Computed values

DFT (r2SCAN) predicts that an O atom (bonded to 2 In, 1 Ga and 1 Zn; 3.65 Å from the defect) at interstitial H (charge -1; as a hydroxyl; nearest metals Zn at 2.4 Å, Ga at 2.7 Å, In at 2.8 Å, In at 2.9 Å and Zn at 3.3 Å) in am-InGaZnO4 (remark: such values missed their lab check; a learned potential made the glass; metals trap two of the electrons, and in HSE06 such forms are almost never as stable as charge +1; includes a lasting rearrangement of the glass) has a ¹⁷O quadrupole coupling C_Q (eQV_zz/h) of -2.02 MHz and an electric field gradient asymmetry parameter of 0.60.